Task: estimate the HSE06 hybrid DFT result for a neutral Mo vacancy ($\mathrm{V_{Mo}}$) in orthorhombic MoNa$_2$O$_4$ in Fddd, no. 70 (28-atom supercell).
Answer: mean radial displacement of the defect's first coordination shell (positive outward) -0.723 Å and largest displacement of a host atom 1.796 Å

Task: estimate the r2SCAN meta-GGA result for Ge substituting for Bi in Ga2SbBi in P-4m2 (1 in 8).
Answer: substitutional energy 0.03 eV

Task: estimate the HSE12s result for Sc-site Er ($\mathrm{Er_{Sc}}$) in thortveitite (Sc$_2$Si$_2$O$_7$) (1 in every 8 substituted).
Answer: computed E$_{gap}$ (HOMO-LUMO) 6.998 eV, cell spin magnetic moment 3 μB and maximum spin magnetic moment on a single atom 2.962 μB

Q: What does mBEEF give for SmRhO3 in Pnma?
A: The magnetization M is 1.00 Bohr magnetons per atom.

Task: estimate the vdW-DF-cx result for neutral antisite Al on the Ga sublattice ($\mathrm{Al_{Ga}}$) in tetragonal Al$_2$Ga$_2$In$_3$As$_7$ in I-4m2, no. 119 (28-atom cell, chemical potentials of the pure elements) (remark: doubtful: it includes the strain energy of another functional's geometry).
Answer: E$_f$ -0.34 eV

Task: estimate the SCAN result for O-site Br ($\mathrm{Br_{O}}$) (4-fold site) in M-NbYO$_4$ (1 in every 16 substituted).
Answer: cell spin magnetic moment 1 μB and maximum spin magnetic moment on a single atom 0.708 μB

Task: estimate the PET-MAD-S 1.6 (machine-learned potential) result for monoclinic Pd$_8$NbTi$_2$ in C2/m, no. 12.
Answer: heat of formation -0.56 eV/atom

Task: estimate the HISS+SOC result for HfZrPd2Ge2 in Pmn21.
Answer: computed VBM–CBM gap 0.00 eV